formula; space group; system; theory; computed max. energy gap near EF [eV]; computed HOMO-LUMO gap [eV]
UPb2TeO8; P21/c; neutral Te-on-Pb antisite, 24-atom cell; hybrid DFT (HSE06); 1.668; 1.601